DFT results

WCoPt2 [I4/mmm], spins alternating (101) planes by SOGGA11 (remark: doubtful: the average over energy may be far from the value at the Fermi level itself, and can even change the other way) => DOS within ~0.4 eV of E$_F$ 1.092 states/eV per atom
WTi2IrO8 [Cmm2], +1.5% uniaxial strain along [001], other dimensions held by MGGAC => DOS within ~0.4 eV of E$_F$ 0.250 states/eV per atom
Gd$_6$TaO$_{12}$ [#148] by r²SCAN => DOS within ~0.4 eV of E$_F$ 0.226 states/eV per atom, spin polarization near E$_F$ 95.30 %, maximum local spin moment 6.725 μ_B
VS [#186], spins parallel by r²SCAN => DOS within ~0.4 eV of E$_F$ 0.539 states/eV per atom, spin polarization near E$_F$ 70.67 %, maximum local spin moment 2.284 μ_B
Sr2Mo3O8 [C2/m] by LDA => DOS within ~0.4 eV of E$_F$ 0.196 states/eV per atom
CaPd$_4$O$_8$ [#166], +3% biaxial strain in the (0001) plane by BEEF-vdW (remark: doubtful: the average over energy may be far from the value at the Fermi level itself, and can even change the other way) => DOS within ~0.4 eV of E$_F$ 0.729 states/eV per atom
Ru$_2$Ir$_9$Co [#123], -2.4% biaxial strain in the (001) plane by PBEsol+SOC => DOS within ~0.4 eV of E$_F$ 0.964 states/eV per atom, largest orbital moment magnitude on any atom 0.018 μ_B
Ir$_6$ZnAl$_5$ [#65] by MS-B86bl => DOS within ~0.4 eV of E$_F$ 0.129 states/eV per atom
FeIn$_3$ [#136], on the lattice of RuIn3 by PBEsol => DOS within ~0.4 eV of E$_F$ 0.642 states/eV per atom, spin polarization near E$_F$ -24.37 %, maximum local spin moment 1.356 μ_B
MgZrRuRh [P-42m] by BEEF-vdW => DOS within ~0.4 eV of E$_F$ 0.518 states/eV per atom
NbW$_2$CoAl$_2$ [#51] by AM05 => DOS within ~0.4 eV of E$_F$ 0.818 states/eV per atom
La$_2$MnPt$_3$As$_4$ [#115], spins alternating (100) planes by r²SCAN => DOS within ~0.4 eV of E$_F$ 0.329 states/eV per atom, maximum local spin moment 3.994 μ_B, energy relative to the FM-initialized state 15.46 meV per Mn atom
Hf$_3$CdHg$_2$Ga$_6$ [#12], at 12 GPa by OFR2 => DOS within ~0.4 eV of E$_F$ 0.287 states/eV per atom
Ag13In3 [Amm2], +2% uniaxial strain along [100], other dimensions held by LDA => DOS within ~0.4 eV of E$_F$ 0.299 states/eV per atom
KFeO$_3$ [#221], spins up-up-down by mBEEF => DOS within ~0.4 eV of E$_F$ 0.484 states/eV per atom, spin polarization near E$_F$ -34.13 %, maximum local spin moment 2.963 μ_B, ΔE vs. the FM-start solution 276.4 meV per Fe atom
Pt4Ni3 [R3], spins ferromagnetic by HSE12s => DOS within ~0.4 eV of E$_F$ 0.405 states/eV per atom, spin polarization near E$_F$ -29.05 %, maximum local spin moment 1.598 μ_B
Co$_3$Si [#221], spins ferromagnetic by PBEsol+SOC => DOS within ~0.4 eV of E$_F$ 1.485 states/eV per atom, maximum local spin moment 0.355 μ_B, largest orbital moment magnitude on any atom 0.026 μ_B
Ti$_2$CrCN$_2$ [#42], at 8 GPa by HSE06 => DOS within ~0.4 eV of E$_F$ 0.180 states/eV per atom, maximum local spin moment 2.377 μ_B
AuCu3-type PuAl$_3$ by PBEsol => DOS within ~0.4 eV of E$_F$ 1.071 states/eV per atom, maximum local spin moment 4.833 μ_B
TiWSi$_4$ [#129] by vdW-DF-cx => DOS within ~0.4 eV of E$_F$ 0.382 states/eV per atom
PuIn$_2$ [#65] by PBEsol (remark: not the ground state) => DOS within ~0.4 eV of E$_F$ 2.472 states/eV per atom, maximum local spin moment 5.065 μ_B
Ti$_6$Mo$_7$ [#166] by LDA => DOS within ~0.4 eV of E$_F$ 1.030 states/eV per atom
Hf$_2$TiNi$_4$Ge$_4$ [#71], +1.6% uniaxial strain along [010], other dimensions held by SG4 => DOS within ~0.4 eV of E$_F$ 0.461 states/eV per atom, elastic strain energy 2.745 meV per atom, σ (uniaxial, tension positive) 4.072 GPa
La$_3$FeGaS$_7$ [#173], spins alternating (0001) planes by PBEsol => DOS within ~0.4 eV of E$_F$ 0.307 states/eV per atom, maximum local spin moment 2.919 μ_B